With PET-OMAD-S (machine-learned potential), we obtain for Ti$_{3}$W$_{5}$ in #25 a bulk modulus of 219 GPa.
Calculations on VNbMo$_{4}$ in #164 with HSE06 yield a bulk modulus of 259 GPa.
Calculations on Zn3WN4 in I-42m with HISS yield a bulk modulus of 170 GPa.
Calculations on WMoPtAl in #216 with EAM (force field) yield a bulk modulus of 192 GPa.
Calculations on Ti$_{3}$Ge in #139 with HSE06 yield a bulk modulus of 139 GPa.
With HSE12, we obtain for Pt$_{2}$NiAl in #123 a bulk modulus of 233 GPa.
With PBEsol, we obtain for TiZnAl$_{2}$ in #139 a bulk modulus of 109 GPa.
With PBEsol, we obtain for Sr2YAlAg2Se6 in Cm a bulk modulus of 57 GPa.
Calculations on Cs$_{2}$ZnSi in #63 with SevenNet-l3i5 (machine-learned potential) yield a bulk modulus of 13 GPa.
With PBEsol, we obtain for HfPd$_{2}$P$_{2}$ in #164 a bulk modulus of 167 GPa.
Calculations on ZrTiAu in #107 with HSE06 yield a bulk modulus of 137 GPa.
With rVV10, we obtain for C5As4 in R3c a bulk modulus of 9 GPa.
Calculations on Ta$_{2}$CAs in #160 with PET-MAD-S 1.6 (machine-learned potential) yield a bulk modulus of 193 GPa.
Calculations on Zr$_{2}$VCN$_{2}$ in #8 with PBEsol yield a bulk modulus of 235 GPa.
With PET-OMat-S (machine-learned potential), we obtain for CdSnAsSb in #160 a bulk modulus of 37 GPa.
With PBEsol, we obtain for Ta2WIr in Fm-3m a bulk modulus of 280 GPa.